Simulation summary

Task: estimate the r²SCAN result for Hf3TiAl8 (space group R3m).
Answer: reflectance (λ = 450 nm) 59 %, reflectance (λ = 550 nm) 59 %, reflectance (λ = 633 nm) 59 % and reflectance (λ = 650 nm) 59 %

Q: What does r²SCAN give for AgSn4 (space group #125)?
A: The σ_abs/V for a small spherical nanoparticle in water at λ = 400–700 nm is 9.7 μm²/μm³ and the σ_abs/V for a small spherical nanoparticle in water at λ = 700–1350 nm is 2.1 μm²/μm³.

Q: What does r²SCAN give for V3Fe8Al (space group P3m1)?
A: The volume is 13 Å³ per atom.

Task: estimate the r2SCAN+rVV10 result for C26H26Cu2N8O8 (space group P-1).
Answer: 3d orbital population per Cu atom (occupied states) 9.3, Cu 3d-band center vs. VBM (occupied states) -2.26 eV, 2p orbital population per C atom (occupied states) 2.6, C 2p-band center vs. VBM (occupied states) -5.60 eV, 2p orbital population per O atom (occupied states) 4.7 and O 2p-band center vs. VBM (occupied states) -3.70 eV

Q: What does r²SCAN give for 119Sn Mössbauer spectroscopy of Ca2IrSn2 (space group #12)?
A: The ⟨δ⟩ relative to CaSnO3 or SnO2 is 1.86 mm/s.

Task: estimate the r²SCAN result for BaPd9Ge2 (space group #141).
Answer: mean imaginary dielectric constant ε₂ due to interband transitions at wavelengths of 800 to 2500 nm 41

Q: What does r2SCAN+rVV10 give for KLiMgCl4 (space group P21/m)?
A: The minimum Mg–Cl interatomic distance is 2.33 Å, the minimum Li–Cl interatomic distance is 2.34 Å and the minimum K–Cl interatomic distance is 3.07 Å.

Q: What does r²SCAN give for V6W5Mo (space group #71)?
A: The Re εr at 633 nm wavelength is 1.4 and the imaginary part of the dielectric function at 633 nm is 26.

Q: What does r²SCAN give for Gd3Ni8Sn4 (space group P63mc)?
A: The N(EF) including spin-orbit coupling is 0.85 per eV per atom.

Task: estimate the r²SCAN result for CrFeSb4 (space group P2/m).
Answer: average Bader volume of Cr 13.2 Å^3, average Bader volume of Fe 13.2 Å^3 and average Bader volume of Sb 26.4 Å^3

Q: What does r²SCAN give for La3Ni2Cu9 (space group #71)?
A: The elastic constant C11 is 162 GPa, the elastic constant C12 is 68.1 GPa, the elastic constant C13 is 77.1 GPa, the elastic constant C22 is 116 GPa, the elastic constant C23 is 70.9 GPa and the elastic constant C33 is 124 GPa.

Q: What does r²SCAN give for HoGa (space group #63)?
A: The shear modulus G is 49.5 GPa, the E is 122 GPa, the Poisson's ratio is 0.23, the crystallographic density Dx is 8.38 g cm⁻³, the bulk modulus under hydrostatic loading is 75.2 GPa and the universal anisotropy factor AU is 0.37.

Q: What does r2SCAN+rVV10 give for KPb2Cl5 (potassium lead chloride) (space group #14)?
A: The average QTAIM charge of K is 0.87 e, the average QTAIM charge of Pb is 1.35 e and the average QTAIM charge of Cl is -0.71 e.

Q: What does r2SCAN+rVV10 give for Cs3Sc2NpS6 (space group #12)?
A: The net magnetic moment μ is 0.0 Bohr magnetons per atom.

Task: estimate the r2SCAN+rVV10 result for C9H9BrO3 (space group #4).
Answer: EFG tensor eigenvalue Vzz for Br 73.4 ×10²¹ V/m², bromine electric field gradient (EFG) asymmetry parameter 0.05, Br NQCC (absolute value) 548 MHz and frequency of the uppermost Br NQR line 274 MHz

Q: What does r²SCAN give for BaAu4Sn12 (space group #204)?
A: The imaginary part of the interband dielectric function at 0.5 eV is 62, the imaginary part of the interband dielectric function at 0.75 eV is 57, the imaginary part of the interband dielectric function at 1 eV is 45, the imaginary part of the interband dielectric function at 1.25 eV is 51, the imaginary part of the interband dielectric function at 1.5 eV is 52 and the imaginary part of the interband dielectric function at 2 eV is 31.

Task: estimate the r²SCAN result for Zr4Cr4MnFe3 (space group #38).
Answer: manganese site moment 2.88 μB

Q: What does r2SCAN+rVV10 give for MgHg3Te4 (space group #31)?
A: The pressure derivative of the band gap is 72.8 meV/GPa, the computed V(dE_g/dV) is -3.02 eV, the computed direct-gap volume deformation potential aV is -3.02 eV and the bulk modulus under hydrostatic loading is 41.5 GPa.

Task: estimate the r2SCAN+rVV10 result for C20H14O10Zn (space group P-1).
Answer: conduction-band effective mass at 17° from [01−1] 3.0 m_e, conduction-band effective mass at 12° from [1−10] 12 m_e and conduction-band effective mass at 17° from [111] 45 m_e

Q: What does r²SCAN give for MnRh5Zn6 (space group #71)?
A: The Mn 3d contribution to N(EF) in states per eV per Mn atom is 0.17, the Rh 4d contribution to N(EF) in states per eV per Rh atom is 0.40 and the Zn 3d contribution to N(EF) in states per eV per Zn atom is 0.013.

Q: What does r2SCAN+rVV10 give for HgZn2In2Cl6 (space group #2)?
A: The average QTAIM charge of Hg is 0.00 e, the average QTAIM charge of Zn is 1.18 e, the average QTAIM charge of In is 0.79 e and the average QTAIM charge of Cl is -0.65 e.

Task: estimate the r2SCAN+rVV10 result for CsRbAs2S4 (space group #5).
Answer: electron mass parallel to the b-axis 0.58 m_e, electron effective mass me* along the a direction 0.61 m_e and out-of-plane (⊥ ab) electron effective mass m* 4.1 m_e

Task: estimate the r²SCAN result for Sr8Co3N8 (space group #12).
Answer: average QTAIM charge of Sr 1.44 e, average QTAIM charge of Co 0.56 e and average QTAIM charge of N -1.65 e

Q: What does r²SCAN give for Ca2RhPd3As4 (space group P-4m2)?
A: The reflectance (λ = 450 nm) is 31 %, the reflectance (λ = 550 nm) is 50 %, the reflectance (λ = 633 nm) is 63 % and the reflectance (λ = 650 nm) is 64 %.

Q: What does r2SCAN+U+rVV10 give for Rb3Mn2I8 (space group #166)?
A: The magnetization is 0.18 T and the spin polarization P at the Fermi energy is 100 %.

Task: estimate the r²SCAN result for Th2CoAu (space group #11).
Answer: N(EF) including spin-orbit coupling 0.71 per eV per atom

Task: estimate the r²SCAN result for RbTi5Se8 (space group #12).
Answer: 4p orbital population per Rb atom (occupied states) 6.0, occupied Rb 4p band center relative to the Fermi level -12.12 eV, 3d orbital population per Ti atom (occupied states) 2.8, occupied Ti 3d band center relative to the Fermi level -2.57 eV, 4p orbital population per Se atom (occupied states) 4.7 and occupied Se 4p band center relative to the Fermi level -3.65 eV

Task: estimate the r²SCAN result for CaGaIO6 (space group #163).
Answer: me* 0.60 m_e

Task: estimate the r²SCAN result for WFeNi14 (space group P4/mmm).
Answer: size of the spin moment per iron atom with spin-orbit interaction included 3.29 μB and total spin magnetic moment with spin-orbit coupling 10.68 μB per formula unit

Task: estimate the r²SCAN result for Hf4TiC5 (space group #87).
Answer: unscreened intraband plasma energy 3.63 eV, lowest bulk plasmon energy 16.31 eV, solar-weighted absorptance of an optically thick sample 51 %, visible transmittance T_vis at a film thickness of 10 nm 32 %, hyperbolic bandwidth 0.00 eV and mean imaginary dielectric constant ε₂ due to interband transitions at wavelengths of 800 to 2500 nm 25

Q: What does r²SCAN give for La11Au4In9 (space group Cmmm)?
A: The 5d orbital population per La atom (occupied states) is 2.2, the occupied La 5d band center relative to the Fermi level is -2.08 eV, the 4f orbital population per La atom (occupied states) is 0.2, the occupied La 4f band center relative to the Fermi level is -1.45 eV, the 5d orbital population per Au atom (occupied states) is 9.5 and the occupied Au 5d band center relative to the Fermi level is -5.23 eV.

Task: estimate the r²SCAN result for LiDySn (space group #186).
Answer: mean imaginary dielectric constant ε₂ due to interband transitions at wavelengths of 800 to 2500 nm 15